First-principles data

Within r2SCAN meta-GGA, vacancy-mediated N diffusion on the O sublattice in magnesium monoxide (MgO) in Fm-3m, cubic (path: the lowest for long-range travel, charge -1) (remark: not checked against measurements) is found to have an activation energy for migration of 5.23 eV.
Within RPBE, diffusion of the pair of substitutional P and a vacancy on Ni sites along the Σ5 (310)[001] symmetric tilt grain boundary in CsCl-type NiAl (remark: not checked against measurements; a lower path may exist) is found to have a migration energy along [001] of 1.14 eV.
Rh diffusion via vacancies in tungsten silicide (WSi2) in I4/mmm, tetragonal (on the W sublattice, in a pair with one W vacancy) was studied in r2SCAN meta-GGA (remark: not checked against measurements; an upper bound; activation energies built on it missed their lab check), where its migration barrier within the (001) plane equals 6.82 eV, its E_m (3D), upper bound equals 7.84 eV and its peak energy of the highest impurity–vacancy exchange step, measured from the most strongly bound impurity–vacancy pair equals 5.45 eV.
Within PBEsol on r²SCAN geometries, Pt diffusion via vacancies in niobium trialuminide (NbAl3) in I4/mmm, tetragonal (on the Al sublattice, in a pair with one Al vacancy) (remark: not checked against measurements; activation energies built on it missed their lab check) is found to have a barrier to long-range 3D migration of 2.17 eV and a peak energy of the highest impurity–vacancy exchange step, measured from the most strongly bound impurity–vacancy pair of 2.17 eV.
Within DFT (PBEsol), diffusion of the interstitial C along the coincidence interface of RhAl(110) with O-terminated α-quartz SiO2(0001) (near-coincidence 10:6 cell, rotated through 0°, SiO2 layer under 0.9% and -1.1% in-plane strain) (remark: the same calculation in r2SCAN missed its lab check; an idealized interface; metastable, as the host can rebuild around the defect) is found to have a migration energy along [001] of 2.78 eV, a migration energy along [1-10] of 2.54 eV, a migration barrier along the easiest direction, referenced to bulk of 2.01 eV and a migration barrier in the easiest direction minus the bulk's, plus the segregation energy of -1.93 eV.
Within r2SCAN meta-GGA, Ge hopping between interstitial positions in iridium(IV) oxide (IrO2) in P4_2/mnm, tetragonal (remark: not checked against measurements) is found to have a migration energy along [001] of 0.94 eV, an E_m (3D), upper bound of 1.72 eV and a solution energy at the highest saddle point, relative to bulk Ge of 4.20 eV.
Within r2SCAN meta-GGA, vacancy-mediated S diffusion on the O sublattice in zircon-type hafnium(IV) silicate (path: the lowest for long-range travel, charge +2) (remark: not checked against measurements) is found to have an activation energy for migration of 2.45 eV, a volume of migration, defined as +∂E_m/∂p of 4.1 Å3, a dE_m/dε for in-plane biaxial strain, (001) plane (ε > 0 in tension) of -5 meV/%, a smallest signed change in migration barrier per unit tensile strain over all orientations, uniaxial stress along [100] of -156 meV/% and a maximum strain derivative of the migration barrier over orientations, uniaxial stress along [100] (tensile strain positive) of 151 meV/%.
Ti vacancy migration in titanium disilicide (TiSi2) in Cmcm, orthorhombic (self-diffusion, axes a < c < b) was studied in r2SCAN meta-GGA (remark: not checked against measurements; an upper bound; activation energies built on it missed their lab check), where its migration barrier within the (010) plane equals 5.55 eV and its E_m (3D), upper bound equals 6.74 eV.
Within RPBE on r²SCAN geometries, Na diffusion via vacancies in Mo3Al in Pm-3n, cubic (on the Mo sublattice, in a pair with one Mo vacancy) (remark: not checked against measurements; an upper bound; activation energies built on it missed their lab check) is found to have a migration energy along [010] of 3.77 eV, an E_m (3D), upper bound of 4.35 eV and a peak energy of the highest impurity–vacancy exchange step, measured from the most strongly bound impurity–vacancy pair of 2.02 eV.
Within r2SCAN meta-GGA, diffusion of the pair of substitutional Cu and a vacancy on Al sites along the Σ11 (113)[1-10] symmetric tilt grain boundary in L12 Al3Sc (remark: not checked against measurements; a lower path may exist) is found to have a migration energy along [1-10] of 0.90 eV, a migration energy along [33-2] of 1.35 eV, a migration barrier along the easiest direction, referenced to bulk of -0.25 eV and a migration barrier in the easiest direction minus the bulk's, plus the segregation energy of -0.17 eV.
Within r2SCAN meta-GGA, S hopping between interstitial positions in alpha-quartz germanium(IV) oxide (path: the lowest for long-range travel along one line, charge 0) (remark: not checked against measurements) is found to have an activation energy for migration of 1.03 eV.
Within DFT (PBEsol), diffusion of the interstitial Cu along the Σ17 (410)[001] symmetric tilt grain boundary in rock-salt TiN (remark: not checked against measurements; a path might leave an antisite behind; not relaxed in its magnetic state) is found to have a migration energy along [1-40] of 5.47 eV, a migration barrier along the easiest direction, referenced to bulk of -0.66 eV and a migration barrier in the easiest direction minus the bulk's, plus the segregation energy of -7.90 eV.
Within RPBE on r²SCAN geometries, Sb diffusion via vacancies in molybdenum (Mo) in Im-3m, cubic (on the Mo sublattice, in a pair with one Mo vacancy) (remark: not checked against measurements) is found to have a barrier to long-range 3D migration of 1.68 eV, a peak energy of the highest impurity–vacancy exchange step, measured from the most strongly bound impurity–vacancy pair of 0.50 eV and a solute–vacancy binding energy (positive = attractive) of 0.66 eV.
Within DFT (PBEsol), diffusion of the pair of substitutional Zn and a vacancy on Ru sites along the Σ5 (310)[001] symmetric tilt grain boundary in CsCl-type RuAl (remark: not checked against measurements; a path might leave an antisite behind) is found to have a migration energy along [1-30] of 4.25 eV, a migration barrier along the easiest direction, referenced to bulk of -0.73 eV and a migration barrier in the easiest direction minus the bulk's, plus the segregation energy of -2.17 eV.
Pt migration by the vacancy mechanism in Ti2AlC in P63/mmc (on Al's site, paired with a vacancy of Al) was studied in optB86b-vdW on r²SCAN geometries (remark: not checked against measurements; activation energies built on it missed their lab check), where its migration barrier within the (001) plane equals 0.87 eV and its peak energy of the highest impurity–vacancy exchange step, measured from the most strongly bound impurity–vacancy pair equals 0.23 eV.
Cd migration by the vacancy mechanism in VN in P-6m2 (on N's site, paired with a vacancy of N) was studied in RPBE on r²SCAN geometries (remark: not checked against measurements; a structure wasn't relaxed in its final electronic state; an upper bound; activation energies built on it missed their lab check), where its migration barrier within the (001) plane equals 3.14 eV, its E_m (3D), upper bound equals 3.53 eV and its peak energy of the highest impurity–vacancy exchange step, measured from the most strongly bound impurity–vacancy pair equals 1.51 eV.
Vanadium diffusion via vacancies in titanium trialuminide (TiAl3) in I4/mmm, tetragonal (from substitutional V on the Al sublattice plus an Al vacancy, the most stable pair having V on an Ti site) was studied in RPBE on r²SCAN geometries (remark: not checked against measurements; a lower, disordered structure isn't counted; an upper bound; activation energies built on it missed their lab check), where its migration barrier within the (001) plane equals 1.20 eV, its E_m (3D), upper bound equals 1.47 eV and its peak energy of the highest impurity–vacancy exchange step, measured from the most strongly bound impurity–vacancy pair equals 0.89 eV.
Within optB86b-vdW on r²SCAN geometries, Os migration by the interstitial mechanism in Ti2AlN in P63/mmc (remark: not checked against measurements) is found to have a migration barrier within the (001) plane of 0.57 eV and a solution energy at the highest saddle point, relative to bulk Os of 2.50 eV.
Within HSE06 hybrid DFT, in-plane diffusion of the O vacancy within the (111) twin boundary in monoclinic HfO2 (q = +2) (remark: the same calculation in r2SCAN missed its lab check; no finite-size charge correction; the two grains differ in potential) is found to have a migration energy along [1-10] of 1.87 eV, a migration energy barrier for the in-plane direction perpendicular to [1-10] of 1.87 eV and a migration barrier along the easiest direction, referenced to bulk of 1.03 eV.
Be hopping between interstitial positions in tantalum heminitride (Ta2N) in P-31m, trigonal was studied in r2SCAN meta-GGA (remark: not checked against measurements), where its migration barrier within the (001) plane equals 2.36 eV, its E_m (3D), upper bound equals 3.39 eV and its solution energy at the highest saddle point, relative to bulk Be equals 4.62 eV.
Within DFT (PBEsol), diffusion of the interstitial Cu along the Σ5 (210)[001] symmetric tilt grain boundary in rock-salt ZrN (remark: not checked against measurements) is found to have a migration energy along [001] of 0.98 eV, a migration energy along [1-20] of 4.85 eV, a migration barrier along the easiest direction, referenced to bulk of 0.09 eV and a migration barrier in the easiest direction minus the bulk's, plus the segregation energy of -7.32 eV.
Within DFT (PBEsol), diffusion of the pair of substitutional Al and a vacancy on Ta sites along the (10-11) twin boundary in WC-type TaN (remark: not checked against measurements) is found to have a migration energy along [1-210] of 2.76 eV and a migration energy along [10-1-2] of 4.01 eV.
diffusion of the interstitial H along the coincidence interface of tetragonal MoSi2(110) with Ru(0001) (commensurate 7:19 supercell, rotated 4.2°, with Ru strained 1.6%/1.3%) was studied in r2SCAN meta-GGA (remark: this method missed its lab check; an idealized interface), where its migration energy along [-111] equals 0.47 eV, its migration energy barrier for the in-plane direction perpendicular to [-111] equals 0.47 eV, its migration barrier along the easiest direction, referenced to bulk equals 0.11 eV and its migration barrier in the easiest direction minus the bulk's, plus the segregation energy equals -0.89 eV.
Within HSE06 hybrid DFT, Al migration by the interstitial mechanism in ZrSiO4 in I41/amd (path: the lowest for long-range travel along one line, charge +3) (remark: not checked against measurements) is found to have an activation energy for migration of 0.51 eV, a volume of migration, defined as +∂E_m/∂p of 2.6 Å3, a dE_m/dε for in-plane biaxial strain, (001) plane (ε > 0 in tension) of -80 meV/% and a slope of the hopping barrier versus tensile strain for uniaxial loading along [100] of -38 meV/%.
diffusion of the interstitial F along the (101)[010] symmetric tilt grain boundary in θ-CuAl2 was studied in RPBE (remark: not checked against measurements; a lower structure of the clean boundary exists), where its migration energy along [010] equals 1.39 eV, its migration energy along [-101] equals 1.39 eV, its migration barrier along the easiest direction, referenced to bulk equals 1.12 eV and its migration barrier in the easiest direction minus the bulk's, plus the segregation energy equals 0.61 eV.
diffusion of the pair of substitutional Mg and a vacancy on Al sites in bulk CsCl-type IrAl was studied in DFT (PBEsol) (remark: not checked against measurements), where its diffusion barrier equals 2.78 eV.
Within r2SCAN meta-GGA, Be diffusion via vacancies in wolfram (W) in Pm-3n, cubic (on the W sublattice, in a pair with one W vacancy) (remark: not checked against measurements) is found to have a migration barrier within the (001) plane of 2.63 eV, an E_m (3D), upper bound of 2.74 eV, a peak energy of the highest impurity–vacancy exchange step, measured from the most strongly bound impurity–vacancy pair of 1.69 eV and a solute–vacancy binding energy (positive = attractive) of 0.05 eV.
diffusion of the pair of substitutional Sb and a vacancy on Si sites in bulk MnP-type NiSi was studied in RPBE (remark: not checked against measurements), where its diffusion barrier equals 1.38 eV.
Within r2SCAN meta-GGA, K migration by the vacancy mechanism in WC in P-6m2 (on W's site, paired with a vacancy of W) (remark: not checked against measurements; activation energies built on it missed their lab check) is found to have a migration barrier within the (001) plane of 4.80 eV, an E_m (3D), upper bound of 4.83 eV and a peak energy of the highest impurity–vacancy exchange step, measured from the most strongly bound impurity–vacancy pair of 1.54 eV.
diffusion of the O vacancy along the (100) twin boundary in monoclinic ZrO2 (charge 0) was studied in DD-PBE0 (remark: the same calculation in r2SCAN missed its lab check; not relaxed in its magnetic state), where its migration energy along [001] equals 1.56 eV.
Si migration by the vacancy mechanism in RuSi in Pm-3m (self-diffusion) was studied in optB86b-vdW on r²SCAN geometries (remark: not checked against measurements; activation energies built on it missed their lab check), where its barrier to long-range 3D migration equals 1.76 eV.
Within PBEsol on r²SCAN geometries, Ir diffusion via vacancies in aluminium (Al) in Fm-3m, cubic (on the Al sublattice, in a pair with one Al vacancy) (remark: not checked against measurements) is found to have a barrier to long-range 3D migration of 1.60 eV, a peak energy of the highest impurity–vacancy exchange step, measured from the most strongly bound impurity–vacancy pair of 1.60 eV and a solute–vacancy binding energy (positive = attractive) of 0.04 eV.